Formula	Space group	Case	Method	VBM depth below vacuum [eV]
MgSO4	Pnma	(110) surface, ending in O over O, from the bulk band edges	HSE06 hybrid DFT	9.55